Within DFT (PBEsol), the Σ5 (670)/(9-20)[001] asymmetric tilt boundary in an fcc Cu bicrystal (remark: the same calculation in r2SCAN missed its lab check) is found to have a grain boundary formation energy of 1.119 J m⁻². Within DFT (PBEsol), the Σ9 (11 11 -1)/(-1-11) asymmetric tilt CSL boundary about the [1-10] axis in fcc Al (remark: the same calculation in r2SCAN missed its lab check) is found to have a grain boundary formation energy of 0.536 J m⁻². Within RPBE, the Σ65 (970)[001] symmetric tilt grain boundary in bcc W (remark: the same calculation in r2SCAN missed its lab check) is found to have a grain boundary formation energy of 1.825 J m⁻². Within RPBE, the asymmetric 45.0° grain boundary (4 -4 1)/(-1 -14 10) (Σ99) in CsCl-type NiAl (remark: not checked against measurements) is found to have a GBE of 1.14 J m⁻².